Calculated properties

Sn2PbSi5 (space group P-42m) (-2.25% uniaxial strain along [001], other dimensions held) was studied in hybrid DFT (HSE06) (remark: without LO-TO splitting), where its highest zone-center phonon frequency equals 448 cm⁻¹.
Within PET-OMat-S (machine-learned potential), Sr2InTaO6 (space group Fm-3m) (on the lattice of Sr2FeTaO6) is found to have a lowest optical phonon at the zone centre (negative if imaginary) of -211.1 cm⁻¹.
Within hybrid DFT (HSE06), Na2ZnSiSe2S2 (space group C2) (remark: doubtful: it relaxed to a cell whose proportions differ from the given one's by over 8%) is found to have a calculated smallest direct gap of 3.834 eV, a hole mass (harmonic mean over directions) of 0.658 m_e, a shear modulus (Hill average) of 12.18 GPa, a Young's modulus (Hill average) of 32.48 GPa, a Poisson's ratio (Hill average) of 0.333 and a longitudinal speed of sound in a polycrystal of 3.950 km/s.
Within DFT (r2SCAN), Mo4C3 (space group R3m) is found to have a calculated band gap of 0.00 eV.
AuBiTe2 (space group R-3m) was studied in GAM, where its elastic constant C44 equals -11.53 GPa.
LiSr2NSe (space group P4/mmm) was studied in MS2, where its hole mass (harmonic mean over directions) equals 0.818 m_e and its median energy of the optical transitions equals 4.689 eV.
LaTi2Si2C (space group P4/mmm) was studied in DFT (r2SCAN), where its density of states within about 0.2 eV of the Fermi level equals 0.403 states/eV per atom, its shear modulus (Hill average) equals 97.22 GPa, its Young's modulus (Hill average) equals 235.1 GPa, its elastic constant C11 equals 287.4 GPa, its elastic constant C12 equals 83.12 GPa and its elastic constant C13 equals 61.28 GPa.
SeS (space group P1) (+3% biaxial strain in the (010) plane) was studied in rVV10 (remark: doubtful: it relaxed to a cell whose proportions differ from the given one's by over 8%), where its lowest optical phonon at the zone centre (negative if imaginary) equals 68.74 cm⁻¹.
Within DFT (LDA), Na2InSbIBr5 (space group P1) is found to have a volume of 32.0 Å³ per atom.
Within MACE-MPA-0 (machine-learned potential), SrPt2SiAl (space group I-4m2) is found to have a volume of 19.6 Å³ per atom.
Within SevenNet-l3i5 (machine-learned potential), La2Cu3Si (space group Pmm2) is found to have a formation energy of -0.39 eV per atom.
Li2BaSiS4 (space group I-42m) was studied in PET-MAD-S 1.6 (machine-learned potential), where its bulk modulus equals 45 GPa.
LaZn2P2 (space group I4/mmm) was studied in DFT (LDA), where its density of states within about 0.2 eV of the Fermi level equals 0.275 states/eV per atom.
Within DFT (r2SCAN), La2ScZrP4 (space group P2/m) is found to have a resistivity at 300 K of 20.2 μΩ cm.
PdNi2Ge4 (space group R-3m) was studied in MACE-MPA-0 (machine-learned potential), where its lowest optical phonon at the zone centre (negative if imaginary) equals 78.73 cm⁻¹.
ScZrRuRh (space group F-43m) was studied in PET-OMat-S (machine-learned potential), where its shear modulus (Hill average) equals 62.85 GPa, its Young's modulus (Hill average) equals 166.0 GPa, its elastic constant C11 equals 248.0 GPa, its elastic constant C12 equals 107.4 GPa, its elastic constant C44 equals 58.30 GPa and its Poisson's ratio (Hill average) equals 0.321.
Hf4ZnSnN2 (space group P-6m2) was studied in WC, where its density of states within about 0.2 eV of the Fermi level equals 0.338 states/eV per atom.
Within DFT (r2SCAN), TiNbAl (space group P63/mmc) (remark: without LO-TO splitting) is found to have a highest zone-center phonon frequency of 364 cm⁻¹.
Within DFT (r2SCAN), ZnAlPSe (space group R3m) is found to have a mean lattice thermal conductivity at 300 K of 23.99 W/(m K), a lattice thermal conductivity across the c axis at 300 K of 26.23 W/(m K), a lattice thermal conductivity along the c axis at 300 K of 19.50 W/(m K) and a mean lattice thermal conductivity at 300 K with a single isotope of each element of 25.39 W/(m K).
Within DFT-PBEsol, Ti6In2N (space group P-3m1) is found to have a formation energy of -0.64 eV per atom.
GaBP2 (space group P3m1) (+1% uniaxial strain along [1-100]) was studied in r2SCAN+D3(BJ), where its calculated smallest direct gap equals 1.222 eV.
Within DFT-PBEsol, MgP2 (space group I4122) is found to have a mean electron effective mass of 0.19 electron masses.
SrSn2Te3 (space group P-3m1) was studied in PET-OMAD-S (machine-learned potential), where its formation energy equals -0.73 eV per atom.
Within evGW@r2SCAN, SrO2 (space group Cmcm) (+0.75% uniaxial strain along [001]) is found to have a calculated band gap of 6.36 eV.
Within rVV10, Ge2S3Se (space group Pm) (-2% biaxial strain in the (100) plane) is found to have a volume of 20.8 Å³ per atom.
Within DFT-PBEsol, Si3P4 (space group Fd-3m) is found to have a highest zone-centre vibration of the computed cell of 447.8 cm⁻¹.
Mg2AuAlTe4 (space group I-42m) was studied in DFT-PBEsol, where its formation energy equals -0.52 eV per atom.
Within hybrid DFT (HSE06), Pb3ZrTi2O9 (space group P4mm) is found to have a calculated band gap of 3.07 eV.
Within BLYP, IrPdO4 (space group Cmmm) (+2.25% biaxial strain in the (001) plane) is found to have a density of states within about 0.2 eV of the Fermi level of 0.835 states/eV per atom and a largest spin moment on one atom of 0.000 μB.
Within DFT (LDA), Sn5Ge2Si3 (space group R3m) is found to have a calculated band gap of 0.00 eV.
BaSbP (space group Cmmm) (at 4.5 GPa) was studied in DFT (r2SCAN), where its volume equals 28.1 Å³ per atom.
Within PET-OMat-S (machine-learned potential), BaSr3SbBr5 (space group Imm2) (-1.6% biaxial strain in the (010) plane) is found to have a volume of 37.8 Å³ per atom.